Simulation summary

Task: estimate the HSE06 result for TlHI2 in C2/c.
Answer: computed direct band gap 3.920 eV

Q: What does HSE06 give for Ti$_3$Zn$_2$Cd in Cmmm, orthorhombic?
A: The computed energy gap is 0.00 eV.

Task: estimate the HSE06 result for SrCaTi$_2$SnO$_8$ in Cm, monoclinic.
Answer: E$_f$ -2.87 eV per atom

Q: What does PET-MAD-S 1.6 (machine-learned potential) give for Na$_2$Li$_2$BaP$_2$ in R$\bar{3}$m, rhombohedral?
A: The c$_{44}$ is 25.83 GPa, the Poisson's ratio from the Hill-averaged bulk and shear moduli is 0.177, the polycrystalline longitudinal elastic wave velocity v$_l$ is 5.180 km/s, the polycrystalline shear wave velocity is 3.244 km/s and the Debye temperature from elastic constants is 378.1 K.

Q: What does r2SCAN+D3(BJ) give for rhombohedral Sb$_2$Te$_3$ (+1.6% axial strain along [1$\bar{1}$00] at fixed cross-section)?
A: The mean nearest-neighbour distance is 3.036 Å, the minimum distance from Te to its nearest neighbors is 3.002 Å and the longest Te–neighbour distance in the first coordination sphere is 3.177 Å.

Task: estimate the HISS result for ordered MgS$_{0.8}$Te$_{0.2}$ in I$\bar{4}$m2, tetragonal.
Answer: computed direct band gap 3.227 eV

Task: estimate the SevenNet-l3i5 (machine-learned potential) result for PbSr3S4 in P4/mmm.
Answer: average volume per atom 27.7 Å³ per atom

Task: estimate the r2SCAN result for MnIrCo$_4$ in F$\bar{4}$3m, cubic.
Answer: volumetric mass density 11.11 g cm⁻³, mean nearest-neighbour distance 2.454 Å, lattice parameter a 6.609 Å and average nearest-neighbor distance at the 16-coordinate Mn site 2.768 Å